{"compound": "Sr2NiZnGa2", "space_group": "Ibam, #72", "method": "r²SCAN", "ρλ figure of merit along the worst transport axis [×10⁻¹⁶ Ω m²]": 41.7}
{"compound": "RbK3(O2)3", "space_group": "R-3c, #167", "method": "r²SCAN", "ρλ figure of merit along the worst transport axis [×10⁻¹⁶ Ω m²]": 179, "transport spin polarization [%]": -100}